First-principles data

formula	system	method	remark	thermodynamic transition level ε(+1/-1) relative to the 4H-SiC valence band maximum [eV]
H interstitial near the nitrided SiO2/4H-SiC interface on the polar faces	depth 0.2 Å in a-SiO2 from interface 2, C-face 4H-SiC(000-1)/nitrided SiO2, binds to 1 N in charge state +1 and to 1 C in charge state -1	TASK	one site in one model; includes a wider rearrangement of the stack; its rebonding leaves an atom further out short of a bond; the same calculation in HSE06 missed its lab check	1.10